First-principles data

According to r2SCAN, a Ga atom (bonded to 4 O; 3.16 Å from the defect) at an O vacancy holding one H (charge -1; as H on metal; the missing O was bonded to 2 In and 1 Zn; nearest metals In at 1.9 Å, In at 2.0 Å, In at 2.6 Å, Ga at 3.2 Å and Ga at 3.3 Å) in a-InGaZnO<sub>4</sub> (cooling rate 270 K/ps) (remark: not checked against measurements; a learned potential made the glass; metals trap two of the electrons, and in HSE06 such forms are almost never as stable as charge +1; includes a lasting rearrangement of the glass; without the cell's charged background, about 0.2 eV higher per unit of positive charge; with the core hole its sign may differ) has a Ga 1s binding energy shift in the initial-state approximation, relative to the Ga mean in the pristine film of 0.24 eV and a change in the atom's initial-state Ga 1s binding energy on introducing the defect of 0.24 eV.